Calculated properties

According to a mean-field microkinetic model on r2SCAN+rVV10//rev-vdW-DF2 (worse than guessing on published processes), thermal ALD Cu on Cu(111), pulse sequence [CuCl]3 → HI → H2 (doses: 10 Pa for 2 s then 100 Pa for 10 s then 100 Pa for 10 s, with 5 s purges) (remark: this model missed its lab check; growth may be false or begin too cold, as the functionals may put it too far downhill; self-limited growth) has a net growth per cycle (GPC) of Cu at 100 °C of 1.0 atoms/nm², a net growth per cycle (GPC) of Cu at 200 °C of 3.1 atoms/nm², a net growth per cycle (GPC) of Cu at 300 °C of 7.1 atoms/nm² and a net growth per cycle (GPC) of Cu at 400 °C of 7.5 atoms/nm².